Computed values

| Compound | Symmetry | Method | Result |
|---|---|---|---|
| C₈H₅F₃O₂ | P2₁/c | r2SCAN+rVV10 shifted to the HSE06 gap | 589 nm refractive index along an indicatrix axis inclined at 28° to a 1.65; index of refraction along b at a wavelength of 589 nm 1.69; RI at 589 nm (47° from the c axis) 1.90 |
| K3PaS8 | I-42m | r2SCAN+rVV10 shifted to the HSE06 gap | RI at 589 nm (polarization ⊥ c) 2.23; c-axis refractive index at 589 nm 2.48 |
| Fe(NO₃)₃·5H₂O | P1̄ | r2SCAN+U+rVV10 shifted to the HSE06 gap | RI at 589 nm (46° from the c axis) 1.59; 589 nm refractive index along an indicatrix axis inclined at 3° to a 1.65; index of refraction at 589 nm along another principal axis inclined at 46° to c 1.76 |
| Cs₄PuO₅ | I4 | r2SCAN+rVV10 shifted to the HSE06 gap | RI at 589 nm (polarization ⊥ c) 1.93; c-axis refractive index at 589 nm 1.85 |
| Lu2Ge2O7 | P41212 | r2SCAN shifted to the HSE06 gap | RI at 589 nm (polarization ⊥ c) 1.87; c-axis refractive index at 589 nm 1.85 |
| CsMgAuSe2 | Cmme | r2SCAN+rVV10 shifted to the HSE06 gap | refractive index na at 589 nm 2.36; index of refraction along b at a wavelength of 589 nm 2.34; c-axis refractive index at 589 nm 2.44 |
| NaLiPu₂Br₈ | P2/m | r2SCAN+rVV10 shifted to the HSE06 gap | 589 nm refractive index along an indicatrix axis inclined at 38° to a 1.76; index of refraction along b at a wavelength of 589 nm 1.83; RI at 589 nm (41° from the c axis) 1.84 |
| FrBrCl₂ | R3̄m | r2SCAN+rVV10 shifted to the HSE06 gap | RI at 589 nm (polarization ⊥ c) 1.67; c-axis refractive index at 589 nm 2.57 |
| K₃ReCl₂F₆ | C2/m | r2SCAN shifted to the HSE06 gap | RI at 589 nm (4° from the c axis) 0.77; 589 nm refractive index along an indicatrix axis inclined at 31° to b 1.54; 589 nm refractive index along an indicatrix axis inclined at 30° to a 1.58 |
| C₁₂H₁₂CuN₂O₇S | P1̄ | r2SCAN+rVV10 shifted to the HSE06 gap | RI at 589 nm (33° from the c axis) 1.69; 589 nm refractive index along an indicatrix axis inclined at 20° to b 1.80; 589 nm refractive index along an indicatrix axis inclined at 20° to a 1.87 |
| C₁₄H₂₆N₄O₁₀ | P1̄ | r2SCAN+rVV10 shifted to the HSE06 gap | 589 nm refractive index along an indicatrix axis inclined at 31° to b 1.58; 589 nm refractive index along an indicatrix axis inclined at 24° to a 1.73; refractive index n for 589 nm light polarised almost normal to the a–b plane 1.77 |
| Dy₂Cu(SO₄)₂(TeO₃)₂ | P1̄ | r2SCAN shifted to the HSE06 gap | RI at 589 nm (34° from the c axis) 1.74; 589 nm refractive index along an indicatrix axis inclined at 56° to b 1.81; 589 nm refractive index along an indicatrix axis inclined at 8° to a 1.83 |
| CH4O2N2 | P212121 | r2SCAN+rVV10 shifted to the HSE06 gap | refractive index na at 589 nm 1.65; index of refraction along b at a wavelength of 589 nm 1.58; c-axis refractive index at 589 nm 1.64 |
| RbPdPaS₃ | Cmcm | r2SCAN+rVV10 shifted to the HSE06 gap | refractive index na at 589 nm 2.91; index of refraction along b at a wavelength of 589 nm 2.56; c-axis refractive index at 589 nm 4.45 |
| SrHfN₂ | P4/nmm | r2SCAN shifted to the HSE06 gap | RI at 589 nm (polarization ⊥ c) 2.51; c-axis refractive index at 589 nm 2.60 |
| RbCdScCl₆ | P3̄1c | r2SCAN+rVV10 shifted to the HSE06 gap | RI at 589 nm (polarization ⊥ c) 1.73; c-axis refractive index at 589 nm 1.71 |
| YAgW₂O₈ | P2/c | r2SCAN shifted to the HSE06 gap | index of refraction along b at a wavelength of 589 nm 2.20; 589 nm refractive index along an indicatrix axis inclined at 10° to a 2.23; RI at 589 nm (13° from the c axis) 2.39 |
| HoCoB₅O₁₀ | P2₁/c | r2SCAN+U shifted to the HSE06 gap | 589 nm refractive index along an indicatrix axis inclined at 13° to a 1.74; index of refraction along b at a wavelength of 589 nm 1.77; RI at 589 nm (53° from the c axis) 1.78 |
| C13H21Cl2FN2Pd | P-1 | r2SCAN+rVV10 shifted to the HSE06 gap | 589 nm refractive index along an indicatrix axis inclined at 45° to b 1.62; 589 nm refractive index along an indicatrix axis inclined at 39° to a 1.82; RI at 589 nm (42° from the c axis) 1.84 |
| RbPdHBr6 | P-1 | r2SCAN+rVV10 shifted to the HSE06 gap | RI at 589 nm (35° from the c axis) 2.56; RI at 589 nm (55° from the c axis) 3.39; 589 nm refractive index along an indicatrix axis inclined at 23° to a 3.86 |
| CsSbF4 | Pbam | r2SCAN shifted to the HSE06 gap | refractive index na at 589 nm 1.62; index of refraction along b at a wavelength of 589 nm 1.62; c-axis refractive index at 589 nm 1.67 |
| C14H18CuMo4N10O13 | P-1 | r2SCAN+rVV10 shifted to the HSE06 gap | 589 nm refractive index along an indicatrix axis inclined at 21° to a 1.85; RI at 589 nm (30° from the c axis) 2.00; 589 nm refractive index along an indicatrix axis inclined at 41° to b 2.01 |
| Se2S | P1 | r2SCAN+rVV10 shifted to the HSE06 gap | RI at 589 nm (40° from the c axis) 2.45; index of refraction at 589 nm for light polarized almost perpendicular to the ac-plane 2.75; 589 nm refractive index along an indicatrix axis inclined at 41° to a 3.44 |
| C₁₀H₁₆O₄ | P2₁ | r2SCAN+rVV10 shifted to the HSE06 gap | RI at 589 nm (44° from the c axis) 1.57; 589 nm refractive index along an indicatrix axis inclined at 21° to a 1.61; index of refraction along b at a wavelength of 589 nm 1.62 |